Computed values

| formula | case | functional | remark | binding energy (positive = bound) relative to interstitial H located 7.9 Å into the Si, with the Fermi level at the Si valence band maximum [eV] | BE vs. interstitial H at depth 7.9 Å in Si (EF at Si midgap, positive = bound) [eV] | energy gained on trapping H from an interstitial site 7.9 Å deep in the Si with EF at the bottom of the Si conduction band [eV] |
|---|---|---|---|---|---|---|
| Si-site B complexed with H in the vicinity of the Si(001)–HfO₂ interface | 8.6 Å into the Si from interface 1, the upper (001) face of Si against HfO2 | r2SCAN | one site in one model; not checked against measurements | 0.92 | 0.92 | 0.55 |